Computed values

RbUSe2F (#11) by r2SCAN+rVV10 -> EFG Vzz (Rb) 1.53 ×10²¹ V/m², Rb quadrupolar asymmetry parameter ηQ 0.36, magnitude of e²qQ/h at the Rb site 4.95 MHz, highest Rb NQR frequency 2.53 MHz, EFG Vzz (F) 2.04 ×10²¹ V/m², F quadrupolar asymmetry parameter ηQ 0.33
La2Ni3AuGe4 (#115) by DFT (r2SCAN) -> EFG Vzz (La) 2.73 ×10²¹ V/m², La quadrupolar asymmetry parameter ηQ 0.27, magnitude of e²qQ/h at the La site 13.6 MHz, highest La NQR frequency 2.89 MHz